Simulation summary

formula  space group  system  theory  result
tetragonal TiNiAl2  I4/mmm, No. 139  -  GGA-PBE  lowest optical phonon at the zone centre (negative if imaginary) 141.6 cm⁻¹
hexagonal Ru2Ni  P6_3/mmc, No. 194  -  SevenNet-l3i5 (machine-learned potential)  lowest optical phonon at the zone centre (negative if imaginary) 52.45 cm⁻¹
LiAgH2  R-3m  -  PBE+D3  lowest optical phonon at the zone centre (negative if imaginary) 172.1 cm⁻¹
zinc-blende InAs  F-43m  -2.4% biaxial strain in the (001) plane, other dimensions held  PET-OMAD-S+D3(BJ) (machine-learned potential)  lowest optical phonon at the zone centre (negative if imaginary) 231.9 cm⁻¹
CdInAlO4  R3m  -  LDA  lowest optical phonon at the zone centre (negative if imaginary) 68.61 cm⁻¹
rhombohedral AgAl  R-3m, No. 166  -  GGA-PBEsol  lowest optical phonon at the zone centre (negative if imaginary) 132.4 cm⁻¹
orthorhombic SiGe  Imm2, No. 44  -  PET-OMAD-S (machine-learned potential)  lowest optical phonon at the zone centre (negative if imaginary) 94.89 cm⁻¹
orthorhombic Ge3Si3N8  Imm2, No. 44  +3% biaxial strain in the (001) plane, other dimensions held  LDA  lowest optical phonon at the zone centre (negative if imaginary) 169.2 cm⁻¹; mean electronic relative permittivity 6.250; long-wavelength refractive index (mean over directions) 2.500
CuSnO2  -  sheet, +1.6% biaxial strain in its plane  GGA-PBEsol  lowest optical phonon at the zone centre (negative if imaginary) 149.6 cm⁻¹
hexagonal WC (tungsten monocarbide)  P6_3mc, No. 186  -  GGA-PBEsol  lowest optical phonon at the zone centre (negative if imaginary) 18.57 cm⁻¹
GaN (gallium mononitride)  -  -1.5% biaxial strain in the (11-20) plane  PET-MAD-S 1.6 (machine-learned potential)  lowest optical phonon at the zone centre (negative if imaginary) 141.2 cm⁻¹
InS  P-6m2  on the lattice of InSe  r2SCAN+rVV10  lowest optical phonon at the zone centre (negative if imaginary) 13.28 cm⁻¹